{"compound": "reaction H2O2* → 2 OH* on Ir(111) precovered with 1.9 (MeCp) per nm²", "system": "1.61 nm² cell", "method": "rev-vdW-DF2", "remark": "this method missed its lab check on clean surfaces' barriers; no saddle was found on the path; the clean surface's cell may differ in width", "coverage-induced shift of the proposed path's energy maximum (vs. clean surface, gas-phase reference) [eV]": -0.11}
{"compound": "bond scission in Co(CO)3(NO)* to give Co(CO)3* and NO* on the CoAl(110) slab terminated by Al and Co and precovered with cobalt at 17.6 atoms/nm²", "system": "0.91 nm² cell", "method": "optB88-vdW//rev-vdW-DF2", "remark": "the same calculation in rev-vdW-DF2 missed its lab check on clean surfaces' barriers; no saddle was found on the path; the clean surface's value is doubtful", "coverage-induced shift of the proposed path's energy maximum (vs. clean surface, gas-phase reference) [eV]": -0.36}
{"compound": "(CH3)3CN elimination from Mo((CH3)3CN)2(N(CH3)2)2* to Mo((CH3)3CN)(N(CH3)2)2* + (CH3)3CN* on Mo(321) with a CH3 precoverage of 5.4 per nm²", "system": "1.67 nm² cell", "method": "r2SCAN+rVV10//rev-vdW-DF2", "remark": "the same calculation in rev-vdW-DF2 missed its lab check on clean surfaces' barriers; the barrier may be far too high, as the path may not begin at the reactant's lowest pose; the layer rearranges into a higher form than its reference, and a lower one may exist; the search may have missed a lower arrangement of the layer; no saddle was found on the path; the clean surface's value is doubtful", "coverage-induced shift of the proposed path's energy maximum (vs. clean surface, gas-phase reference) [eV]": 3.47}